A complex of a missing Al atom and a H interstitial in wurtzite AlN (Cs geometry, charge q = -2) was studied in PBEsol at r2SCAN's lattice, where its hydrogen–nitrogen bond distance in the defect center equals 1.051 angstrom and its d(H···N) from the defect H to the closest acceptor it faces equals 2.482 angstrom. SiClF2* dissociation to SiF2* + Cl* on the CoSi2(110) surface exposing both Co and Si was studied in rev-vdW-DF2 (remark: the saddle has no imaginary mode on a rigid slab), where its Si-Cl bond length in the transition state (breaking bond) equals 2.67 angstrom, its q_Bader(ads) at the TS equals -0.31 e and its zero-point energy correction to the forward activation energy equals -0.02 eV. Within transition-state theory with Eckart tunneling on r2SCAN-D4//ωB97X-D3(BJ), the gas-phase reaction Al(CH3CH(CH3)O)(CH3)2 + Si(CH3)(OSiH3)3 → Al(CH3)3 + Si(OSiH3)3(OCH(CH3)2) (second reactant: a molecular model of a methyl; surface modeled: a low-k organosilicate) (remark: not checked against measurements; another of the model's groups binds in the highest saddle, which may lie too low) is found to have a log10 of the high-pressure-limit rate constant (cm³ molecule⁻¹ s⁻¹) at 100 °C of -25.7, a log10 of the high-pressure-limit rate constant (cm³ molecule⁻¹ s⁻¹) at 200 °C of -24.1, a log10 of the high-pressure-limit rate constant (cm³ molecule⁻¹ s⁻¹) at 300 °C of -23.0 and a log10 of the high-pressure-limit rate constant (cm³ molecule⁻¹ s⁻¹) at 400 °C of -22.2. CH2OH adsorbed on Mo(110) precovered with 1.7 PhEt per nm² (1.75 nm² cell, PhEt: ethylbenzene) was studied in rev-vdW-DF2 (remark: this method missed its lab check on clean surfaces; the search may have missed a lower arrangement of the layer), where its formation energy relative to CH4(g), H2O(g) and H2(g) equals 0.62 eV. gaseous BiI2 (name: bismuth diiodide) was studied in PBE0-D3(BJ)//ωB97X-D3(BJ) (remark: not checked against measurements; probably a little low, as the bonds to iodine come out too short), where its vertical electron affinity equals 2.07 eV and its anion vertical detachment energy equals 3.35 eV. Within r2SCAN on HSE06 geometries, interstitial N in β-Si3N4 (charge 0, spin 1/2, about Cs symmetry, nucleus: Si with 4 N at 1.72 to 1.74 Å, 4.25 Å from the atom with the most spin, mean of 2 alike) is found to have an integrated spin magnetization in the atom's Voronoi volume of 0.003 electrons. Within r2SCAN+rVV10, the reaction CH3* + H* → CH4(g) (recombinative desorption) at two neighbouring top atoms (Ga-CH3 and Ga-H) on otherwise H-passivated GaN(0001) slab in which one Mg replaces the nearest like top-layer atom not bonded to the reactive site (H coverage of 3/4 monolayer, surface supercell of 1.05 nm²) (remark: not checked against measurements; other bonds change too; the surface rearranged as it relaxed) is found to have a reaction energy to the separated products of -0.06 eV and a reaction energy, final state = products on the surface before desorption of -0.38 eV. The reaction SiH4 → SiH3* + H* (opening one of the surface's Si-Ge bonds) on Si0.5Ge0.5(100)-(2×1), with one Cl on each dimer atom (1.22 nm² cell) was studied in r2SCAN+rVV10 (remark: one random arrangement of the alloy), where its Si–Ge separation at the saddle point for the bond that forms equals 2.87 angstrom, its H–Si separation at the saddle point for the bond that forms equals 1.58 angstrom, its d_TS(Si–H) of the bond cleaved in the reaction equals 1.63 angstrom, its d_TS(Ge–Si) of the bond cleaved in the reaction equals 3.26 angstrom and its lower bound on the imaginary frequency along the reaction coordinate at the transition state equals 206 cm⁻¹. An O atom (bonded to 1 Ga and 3 Zn at 1.90 to 2.08 Å) in amorphous ternary oxide containing gallium and zinc in a mole ratio of 2 to 1 (quenched structure 2, no defects) was studied in LAK on r2SCAN geometries (remark: such values missed their lab check; a learned potential made the glass; the sign means little, as η is near 1), where its C_Q (e²qQ/h) of ¹⁷O equals -2.47 MHz. Within a collision-limit estimate on ωB97M-V//PBE0-D3(BJ), the gas-phase reaction Ti(NEtMe)(OMe)3 → Ti(OMe)3 + NEtMe (remark: not checked against measurements; unsure, as CCSD(T) disagrees) is found to have a log₁₀ of the upper-bound high-pressure-limit rate coefficient in s⁻¹ at 200 °C of -8.9, a log₁₀ of the upper-bound high-pressure-limit rate coefficient in s⁻¹ at 300 °C of -3.6 and a log₁₀ of the upper-bound high-pressure-limit rate coefficient in s⁻¹ at 400 °C of 0.1. an adsorbed bromine atom on Si-terminated TiSi2(111) (C54 phase) in the presence of 18.4 preadsorbed Si atoms per nm² (A = 1.36 nm²) was studied in RPBE//rev-vdW-DF2 (remark: the same calculation in rev-vdW-DF2 missed its lab check on clean surfaces; the surface itself rearranges; the layer rearranges into a lower form than its reference; an adsorbed state may be short-lived; the layer is metastable), where its adsorption energy ΔE_ads (exothermic negative) equals -3.02 eV and its ΔΔE_ads vs. clean surface (positive = weaker binding) equals -0.61 eV. the first transition state in the aqueous cleavage of the Si-H bond of Si-H at a corner of a ten-atom cage cut from silicon and capped with H, as on a (111) face (a cluster model of silicon) by HF2⁻ (3 further explicit waters, etchant at 1 mol/L, associative path; at this point: Si-F forms and 2 H transfers) was studied in ωB97M-V/SMD//B3LYP-D4, where its Wiberg bond order between the central Si and the leaving H equals 0.93, its IAO partial charge of the central Si equals 0.26 e, its leaving-hydrogen IAO charge equals -0.12 e and its WBI(Si–F, forming) equals 0.16.